## ZrVMo2N4 (P3m1, No. 156)
LDA results
electronic density of states near the Fermi level (within about 0.2 eV): 0.471 states/eV per atom

## Ni2AgCu5 (Pmm2, No. 25), -3% uniaxial deformation along [100], cell otherwise fixed
r2SCAN+rVV10 results
electronic density of states near the Fermi level (within about 0.2 eV): 0.471 states/eV per atom

## double perovskite Ba2CuOsO6, -1.5% (001) biaxial strain
r2SCAN results
electronic density of states near the Fermi level (within about 0.2 eV): 0.634 states/eV per atom
spin polarization near the Fermi level: 63.29 %
maximum local spin moment: 1.120 μB

## SrMg2Ag4 (I4/mmm, No. 139)
PBEsol results
remark: doubtful
electronic density of states near the Fermi level (within about 0.2 eV): 0.337 states/eV per atom

## LaCo (P63/mmc, No. 194)
r2SCAN results
electronic density of states near the Fermi level (within about 0.2 eV): 0.594 states/eV per atom
Fermi velocity averaged over the Fermi surface: 4.387 10⁵ m/s
spin polarization near the Fermi level: 17.15 %
maximum local spin moment: 1.201 μB

## PuIr2Si2 (P4/nmm)
r2SCAN results
remark: not the ground state
electronic density of states near the Fermi level (within about 0.2 eV): 0.726 states/eV per atom
spin polarization near the Fermi level: 33.30 %
maximum local spin moment: 4.832 μB

## WCo5 (P-62m, No. 189)
PBEsol results
electronic density of states near the Fermi level (within about 0.2 eV): 1.026 states/eV per atom
spin polarization near the Fermi level: -21.45 %
maximum local spin moment: 0.841 μB

## HfNi2Ru4Zn (Amm2, No. 38), -2.25% (001) biaxial strain
HSE06 results
electronic density of states near the Fermi level (within about 0.2 eV): 0.630 states/eV per atom
total energy per atom referenced to zero strain: 14.22 meV atom⁻¹
mean in-plane stress (negative in compression): -7.735 GPa

## LaAg3Al2 (P6/mmm, No. 191)
r2SCAN results
electronic density of states near the Fermi level (within about 0.2 eV): 0.488 states/eV per atom

## ordered FrNiBr1.5Cl1.5 (R-3m, No. 166)
PBEsol+SOC results
electronic density of states near the Fermi level (within about 0.2 eV): 0.645 states/eV per atom
maximum local spin moment: 0.466 μB
maximum absolute m_orb over all atomic sites: 0.091 μB

## SrAgAl3Ga3 (P4mm, No. 99), -1.5% (100) biaxial strain
SCAN results
electronic density of states near the Fermi level (within about 0.2 eV): 0.239 states/eV per atom

## bcc tin, pressure: 4.5 GPa
LDA results
electronic density of states near the Fermi level (within about 0.2 eV): 0.552 states/eV per atom
Fermi velocity averaged over the Fermi surface: 15.29 10⁵ m/s

## Sc4PtCo2Ga (R-3m, No. 166)
PBEsol+SOC results
electronic density of states near the Fermi level (within about 0.2 eV): 0.496 states/eV per atom
maximum local spin moment: 0.977 μB
maximum absolute m_orb over all atomic sites: 0.051 μB

## CuAuSn (I4/mmm, No. 139), +1.2% uniaxial strain parallel to [100]
r2SCAN results
electronic density of states near the Fermi level (within about 0.2 eV): 0.284 states/eV per atom
total energy per atom referenced to zero strain: 0.664 meV atom⁻¹
uniaxial stress (tension positive): 0.924 GPa

## Sr2PdAg (Fm-3m)
PBEsol results
electronic density of states near the Fermi level (within about 0.2 eV): 0.501 states/eV per atom
Fermi velocity averaged over the Fermi surface: 6.339 10⁵ m/s
relative energy E_rel (reference: P21/m structure): 63.42 meV atom⁻¹

## Pt2Cu2Al (R-3m, No. 166)
PBEsol results
electronic density of states near the Fermi level (within about 0.2 eV): 0.583 states/eV per atom
Voigt–Reuss–Hill shear modulus: 68.91 GPa
VRH-averaged elastic modulus E: 185.1 GPa
elastic tensor component C11: 315.0 GPa
elastic tensor component C12: 156.7 GPa
elastic tensor component C13: 123.4 GPa

## 6R-TaSe2 (R3m), -1% biaxial strain in the (0001) plane
BEEF-vdW results
electronic density of states near the Fermi level (within about 0.2 eV): 0.628 states/eV per atom

## Cu3SiTe4 (I-42m, No. 121)
r2SCAN results
electronic density of states near the Fermi level (within about 0.2 eV): 0.450 states/eV per atom

## Nb6GaGe (Pm-3, No. 200)
WC results
electronic density of states near the Fermi level (within about 0.2 eV): 1.418 states/eV per atom

## Cd2Fe3Ge (R-3m, No. 166)
PBEsol results
electronic density of states near the Fermi level (within about 0.2 eV): 0.810 states/eV per atom
spin polarization near the Fermi level: -60.91 %
maximum local spin moment: 2.106 μB
E_MAE (easy axis > 0): -0.071 meV atom⁻¹
MCA energy density (+ easy axis, − easy plane): -0.795 MJ/m³
orbital part of the moment on the most strongly magnetic element: 0.062 μB

## Hf2TaS5Te (P3m1, No. 156)
LDA results
electronic density of states near the Fermi level (within about 0.2 eV): 0.370 states/eV per atom

## Mo2V2C3 (R3m, No. 160)
r2SCAN results
electronic density of states near the Fermi level (within about 0.2 eV): 0.576 states/eV per atom

## Pt4NiHg (P4/mmm, No. 123)
PBEsol results
electronic density of states near the Fermi level (within about 0.2 eV): 0.974 states/eV per atom
Voigt–Reuss–Hill shear modulus: 59.94 GPa
VRH-averaged elastic modulus E: 165.6 GPa
elastic tensor component C11: 343.8 GPa
elastic tensor component C12: 162.5 GPa
elastic tensor component C13: 201.5 GPa

## MnIrO4 (P2/m, No. 10), +2% (100) biaxial strain
r2SCAN results
remark: doubtful
electronic density of states near the Fermi level (within about 0.2 eV): 0.318 states/eV per atom
spin polarization near the Fermi level: 83.12 %
maximum local spin moment: 2.914 μB